Simulation summary

cubic AgNbO3 (Fd-3m); DFT-r2SCAN; energy of formation -2.01 eV/atom
hexagonal In2NiSb3 (P63/mmc); r2SCAN+rVV10; energy of formation -0.02 eV/atom
orthorhombic BGaMn (Cmcm); DFT-r2SCAN; energy of formation -0.25 eV/atom
rhombohedral Fe3Lu2Mo (R-3m); DFT-PBEsol; energy of formation -0.09 eV/atom
hexagonal NV (P63/mmc), without spin polarization; DFT-r2SCAN; energy of formation -1.22 eV/atom; vs observed: NV (face centred cubic, Fm-3m): formation enthalpy = -218 kJ/mol
cubic Hf3N6W (Ia-3), without spin polarization; DFT-r2SCAN; energy of formation -1.44 eV/atom
MnSnVO6 (P312); r2SCAN+U+rVV10; energy of formation -2.07 eV/atom
Ca2FeGeO6 (P21/c); DFT-r2SCAN; energy of formation -2.34 eV/atom
Al3C2 (P-3); DFT-r2SCAN; energy of formation -0.18 eV/atom
orthorhombic Ba3O7Ti2 (Fmm2); DFT-r2SCAN; energy of formation -3.33 eV/atom
orthorhombic FeSi3 (Pbam); DFT-r2SCAN; energy of formation -0.13 eV/atom
orthorhombic Ca2CuMo (Immm); DFT-r2SCAN; energy of formation 0.00 eV/atom
cubic Fe2Nb (Fd-3m); r2SCAN+rVV10; energy of formation -0.02 eV/atom; vs observed: Fe2Nb (C14, P63/mmc): formation enthalpy = -61.4 kJ/mol
monoclinic AlAs3Mn3 (Cm); r2SCAN+rVV10; energy of formation -0.39 eV/atom
trigonal CoGaMn (P-3m1); DFT-r2SCAN; energy of formation -0.23 eV/atom
tetragonal Fe2Ge2Zr (I4/mmm); DFT-r2SCAN; energy of formation -0.35 eV/atom
BiPd2ZrS6 (P-3m1); r2SCAN+rVV10; energy of formation -0.67 eV/atom
orthorhombic O8Ru3 (Pmna); DFT-r2SCAN; energy of formation -0.95 eV/atom
orthorhombic GeTa4 (Pmn21); DFT-r2SCAN; energy of formation -0.19 eV/atom
Cu3PS4 (Pmn21); DFT-r2SCAN; energy of formation -0.37 eV/atom
tetragonal BaMnN3Ta (I4mm); DFT-r2SCAN; energy of formation -1.11 eV/atom
ZrAuTl (F-43m); SCAN; energy of formation -0.53 eV/atom
monoclinic Ag2CaHfO4 (P2/c); DFT-r2SCAN; energy of formation -2.32 eV/atom
trigonal GaScSeTe2 (P-3); r2SCAN+rVV10; energy of formation -1.04 eV/atom